Simulation summary

Zn₃Cd₃S₂Se₄ (P3m1) by LDA -> formation energy -0.6 eV per atom
In₂TeSe (P3̄m1) by r2SCAN+D3(BJ) -> formation energy -0.5 eV per atom
CdNa₂Br₄ (Cmmm) by PBEsol -> formation energy -1.4 eV per atom
TaCoGa2 (Cmcm) by LDA (remark: doubtful: it includes the strain energy of another functional's geometry) -> formation energy -0.3 eV per atom